At the r2SCAN level, a (230)-oriented surface of Al3CN3Si in Pmn21, orthorhombic shows a surface energy of 2.1 J/m².
At the r2SCAN level, a (201)-oriented surface of P3Re in Pnma, orthorhombic shows a surface energy of 1.6 J/m².
At the PBEsol level, a (01-15)-oriented surface of NiPdRh2Y4 in R-3m, rhombohedral (spin polarization neglected) shows a surface energy of 1.3 J/m².
According to r2SCAN, a (010)-oriented surface of Al6Ba3Ge2O16 in C2, monoclinic (remark: may be polar) has a surface energy of 1.3 J/m².
At the r2SCAN level, the (01-15) surface of Ru3OsSi4 in R-3m shows a surface energy of 2.0 J/m².
At the r2SCAN level, a (101)-oriented surface of BaPd2Sb2 in P4/nmm, tetragonal shows a surface energy of 0.7 J/m².
At the r2SCAN level, a (010)-oriented surface of Bi2Cs2Zr in Ibam, orthorhombic shows a surface energy of 0.1 J/m².
According to r2SCAN, a (01-18)-oriented surface of C3NNb2Ti2 in R-3m, rhombohedral has a surface energy of 1.6 J/m².
According to r2SCAN+rVV10, a (107)-oriented surface of Cs3I2MgNaSe2 in I-4m2, tetragonal has a surface energy of 0.3 J/m².
According to r2SCAN, a (100)-oriented surface of Pt2SSeSn2 in P21, monoclinic has a surface energy of 0.6 J/m².
At the r2SCAN level, a (10-17)-oriented surface of MgNbP5Sc3 in P63mc, hexagonal shows a surface energy of 1.3 J/m².
At the r2SCAN level, a (102)-oriented surface of GeTe2Zn in I-42d, tetragonal shows a surface energy of 0.1 J/m².